We ran DFT-LDA on MnPt7 in R-3m and found that its largest local spin magnetic moment μ_spin is 3.701 μB.
When triclinic La4Ni3PtO10 in P-1 is calculated with DFT (r2SCAN), the largest local spin magnetic moment μ_spin is 1.624 μB.
When rhombohedral CsOsF6 (cesium hexafluoroosmate(V)) in R-3m is calculated with TPSS, the largest local spin magnetic moment μ_spin is 1.408 μB.
We ran WC on tetragonal rutile vanadium dioxide (↑↑↓↓ spin order) (remark: doubtful: differences from other cells or methods may come from unequal k-meshes, smearings or other settings) and found that its largest local spin magnetic moment μ_spin is 0.562 μB.
We ran LDA+U on monoclinic H4NiO2F2 in C2/m and found that its largest local spin magnetic moment μ_spin is 1.718 μB.
When SrV10O15 in Cmce (+2% uniaxial strain along [010]) is calculated with DFT (PBEsol), the largest local spin magnetic moment μ_spin is 1.224 μB, the strain energy per atom is 2.897 meV/atom and the σ (uniaxial, tension positive) is 4.215 GPa.
When tetragonal BeMnO2 in I-42d (lattice fixed to that of BeMgO2) is calculated with hybrid DFT (HSE06), the largest local spin magnetic moment μ_spin is 4.495 μB.
When orthorhombic Mg2MnSe3 in Imm2 is calculated with hybrid DFT (HSE06), the largest local spin magnetic moment μ_spin is 4.475 μB.
We ran DFT (r2SCAN) on Hf4ZrCo5 in P4/mmm and found that its largest local spin magnetic moment μ_spin is 1.434 μB.
We ran DFT-LDA on tetragonal Mn2CuGe in P4/mmm (90° spiral magnetic order) and found that its largest local spin magnetic moment μ_spin is 2.373 μB and its energy relative to the ferromagnetically initialized state is 54.81 meV per Mn atom.
When hexagonal NpI3 (neptunium triiodide) in P6_3/m is calculated with r2SCAN+SOC (remark: not the ground state), the largest local spin magnetic moment μ_spin is 3.867 μB and the largest absolute orbital contribution to an atom's magnetic moment is 1.063 μB.
When monoclinic BaCaRh2O8 in C2 is calculated with hybrid DFT (HSE06), the largest local spin magnetic moment μ_spin is 0.609 μB.
We ran WC on monoclinic TaNbVO6 in Cm (↑↑↓ spin order) and found that its largest local spin magnetic moment μ_spin is 1.966 μB and its energy relative to the ferromagnetically initialized solution is 5.697 meV per V atom.
When VF4 in P21/c (spins alternating (001) planes) is calculated with r2SCAN+D3(BJ), the largest local spin magnetic moment μ_spin is 0.974 μB and the ΔE with respect to the FM-initialized state is -8.16 meV per V atom.
When tetragonal AgTlCoCl4 in I-4 (120° spiral magnetic order) is calculated with hybrid DFT (HSE06), the largest local spin magnetic moment μ_spin is 2.617 μB and the total energy relative to the calculation initialised with parallel magnetic moments is 0.304 meV per Co atom.
We ran DFT-LDA on monoclinic CdMnTe2 in Cm ((001) in-plane biaxial strain of -1%) and found that its largest local spin magnetic moment μ_spin is 4.625 μB.
When Tl2PuCl6 in P-3m1 is calculated with HLE17, the largest local spin magnetic moment μ_spin is 4.668 μB.
We ran hybrid DFT (HSE06) on tetragonal gadolinium niobate ((001) in-plane biaxial strain of +2.4%) and found that its largest local spin magnetic moment μ_spin is 6.845 μB.
We ran MS0 on trigonal Rb2LiCrI6 in P-3m1 ((0001) in-plane biaxial strain of -2.25%) and found that its largest local spin magnetic moment μ_spin is 2.999 μB.
When tetragonal Ta2MoPd9 in P4/mmm ((001) in-plane biaxial strain of +3.6%, no out-of-plane cell relaxation) is calculated with DFT (PBEsol) (remark: doubtful), the largest local spin magnetic moment μ_spin is 2.414 μB and the strain energy per atom is 51.37 meV/atom.
We ran DFT (r2SCAN) on monoclinic K2NiPbO4 in P2/m (ferromagnetic (001) planes stacked antiferromagnetically) and found that its largest local spin magnetic moment μ_spin is 1.677 μB and its total energy relative to the FM-initialised calculation is -0.32 meV per Ni atom.
When stannite Ag2CoSnS4 is calculated with DFT (r2SCAN), the largest local spin magnetic moment μ_spin is 2.391 μB.
When CuGeF4 in C2/c is calculated with HLE16, the largest local spin magnetic moment μ_spin is 0.556 μB.
When tetragonal CrMoN2 in P4/mmm (at 6 gigapascals) is calculated with hybrid DFT (HSE06) (remark: doubtful: the run may have ended in a false, metastable or unconverged electronic or spin state), the largest local spin magnetic moment μ_spin is 2.681 μB.
When H2VO3 in C2/c (spins ferromagnetic) is calculated with HSE06+D3(BJ), the largest local spin magnetic moment μ_spin is 1.065 μB.
When C15 ZrMn2 is calculated with PBEsol+SOC (remark: doubtful), the largest local spin magnetic moment μ_spin is 0.793 μB.
We ran r2SCAN50 on rhombohedral MgNiSn2O6 in R3 (ferromagnetic (0001) planes stacked antiferromagnetically) and found that its largest local spin magnetic moment μ_spin is 1.843 μB and its total energy relative to the FM-initialised calculation is 0.57 meV per Ni atom.
We ran DFT (PBEsol) on trigonal Li3CeSb2 in P-3m1 and found that its largest local spin magnetic moment μ_spin is 0.876 μB.
We ran hybrid DFT (HSE06) on monoclinic MoPt2Se4Te2 in Cm and found that its largest local spin magnetic moment μ_spin is 1.364 μB.
We ran DFT-LDA on triclinic Ag2AlFeCl6I2 in P1 (magnetic ordering: ferromagnetic) and found that its largest local spin magnetic moment μ_spin is 3.696 μB.
When rhombohedral TiVMo2O6 in R3 is calculated with hybrid DFT (HSE06) (remark: doubtful), the largest local spin magnetic moment μ_spin is 2.029 μB.
We ran SCAN+rVV10 on rhombohedral ReF6 (rhenium hexafluoride) in R-3 and found that its largest local spin magnetic moment μ_spin is 0.781 μB.